DFT results

Calculations on monoclinic BaAg2RuF8 (barium silver ruthenium fluoride) (P2/m, No. 10) with DFT (r2SCAN) yield a me* along c of 26 m₀.
Calculations on orthorhombic potassium trifluoroargentate(II) (KAgF3) (Pnma, No. 62) with DFT (r2SCAN) yield a stiffness coefficient c44 of 16.2 GPa, a stiffness coefficient c55 of 21.8 GPa and a stiffness coefficient c66 of 11.8 GPa.
With r2SCAN+rVV10, we obtain for monoclinic Ba2ScUS6 (barium scandium uranium sulfide) (P2_1/c, No. 14) a total magnetic moment per atom of 0.00 Bohr magnetons per atom.
With r2SCAN+U, we obtain for cubic TiV2O4 (titanium vanadium oxide) (Fd-3m, No. 227) a total magnetic moment per atom of 0.00 Bohr magnetons per atom.
Calculations on tetragonal La2Ag3In4Al intermetallic (P-4m2, No. 115) with DFT (r2SCAN) yield a calculated bandgap energy of 0.00 eV.
With r2SCAN+rVV10, we obtain for CsRbSiOSeS (C2/m) a ΔEf of -1.72 eV per atom.
With DFT (r2SCAN), we obtain for monoclinic RaN2 (radium nitride) (C2/c, No. 15) an absolute local spin moment on N including SOC of 0.20 μB.
With DFT (r2SCAN), we obtain for HfZr6Nb (Amm2) an ε2 at 3 eV excluding the intraband (Drude) term of 17 and an ε2 at 5 eV excluding the intraband (Drude) term of 8.1.
With hybrid DFT (HSE06), we obtain for trigonal BiCoRuO6 (bismuth cobalt ruthenium oxide) (P312, No. 149) a largest magnitude of the magnetisation integrated over one Ru-centred atomic sphere of 1.45 μB.
Calculations on the 119Sn Mössbauer spectrum of Sr2Pt4Sn3Si (P-4m2) with DFT (r2SCAN) yield a site-averaged isomer shift δIS (CaSnO3 or SnO2 reference) of 1.68 mm/s.
With DFT (r2SCAN), we obtain for monoclinic Eu2Au2Sn5 intermetallic (P2_1/m, No. 11) a calculated SOC-corrected band gap of 0.00 eV.
Calculations on monoclinic SrYb2(PO4)2·2H2O (C2/m, No. 12) with DFT (r2SCAN) yield an average net Bader charge per Sr atom of 1.70 e, an average net Bader charge per Yb atom of 1.68 e, an average net Bader charge per H atom of 0.62 e, an average net Bader charge per P atom of 3.86 e and an average net Bader charge per O atom of -1.53 e.